Compound	Symmetry	Case	Theory	Remark	Net moment [μB/atom]	measured
Zr2Mn2Co2SnPb	Pmn21	2 + 2 superlattice	PBEsol	doubtful: the cells may be in different spin or electronic states, so their differences needn't come from the stated change	0.4	-
Fe6ScAlN	P4/mmm	2 + 2 superlattice	HLE17	-	1.4	-
RuCoCuAl	P4mm	-	HSE06	-	0.6	-
MnRuAs2P2	P2/m	1 + 1 superlattice	MS-PBEl	-	0.2	-
Au2MnRhS4	P2/c	2 + 2 superlattice	PBEsol	-	0.3	-
CoRu2Sb	P4/mmm	-	r2SCAN	not the ground state	0.8	-
GdLuO3	P3m1	1 + 1 superlattice	HSE06	-	1.4	-
MnCrS4	P-6m2	1 + 1 superlattice	HSE06+D3(BJ)	-	0.5	-
Mn2SSe2	-	sheet, two layers, parallel, Se over Se	r2SCAN+rVV10	-	1.6	-
CuAu-type NiPt	-	-	r2SCAN	-	0.6	NiPt (disordered, Fm-3m): saturation moment per atom 0.25 μB (disordered, vibrating sample magnetometer)
Zr4Co3Ga	P4/mmm	-	PBEsol	-	0.2	-
MgZrCo2Ni2	Imm2	1 + 1 superlattice	rVV10	-	0.3	-
MnCrB4	P6/mmm	2 + 2 superlattice	r2SCAN	-	0.8	-
CrSCl	-	2D sheet, two layers, parallel, Cl over Cr	LDA (VWN)	-	1.0	-
TaNbRu2Co2Al2	P-4m2	2 + 2 superlattice	PBEsol	-	0.2	-
Cs2MnCdBr6	P-6m2	2 + 2 superlattice	PBEsol	not the ground state	0.5	-
Co2NiCuIn4	Pmm2	-	HSE06	-	0.4	-
Co8N	Fm-3m	-	HSE06	-	1.5	-
Ru3Co2Cu	P3m1	-	LDA	-	0.5	-
Co4Ag2AlSn	P4/mmm	1 + 1 superlattice	r2SCAN	doubtful: it relaxed to a cell whose proportions differ from the given one's by over 8%	0.7	-
PtPdFe3	I4mm	-	HSE06	-	1.9	-
CuCrTe2	R-3m	-	optB88-vdW	-	0.8	-
Dy2VAsO8	I-4m2	1 + 1 superlattice	HSEsol	-	0.8	-
TaVMo2Mn2Ge2	P-4m2	2 + 2 superlattice	PBEsol	doubtful	0.4	-
ScTiAu2	P2/m	2 + 2 superlattice	PBEsol	-	0.2	-
NpAl2	P6/mmm	-	PBEsol	-	1.2	NpAl2 (Fd-3m): saturation moment per atom 0.533 μB (0 K)
MnCu4ZnIn2	P4/mmm	-	r2SCAN	-	0.5	-
L21 FeCo2Al	-	-	r2SCAN	-	1.3	saturation moment per atom 1.32 μB (low temperature compared to Tc, SQUID magnetometry)
Cr2TiSe4	C2/m	-	r2SCAN	-	1.1	-
MnSeS	P3m1	1 + 1 superlattice	LDA	-	0.7	-
CaCoSn	P4/nmm	-	PBEsol	-	0.2	-
Sc3TiNiPt	P4/mmm	1 + 1 superlattice	PBEsol	doubtful	0.0	-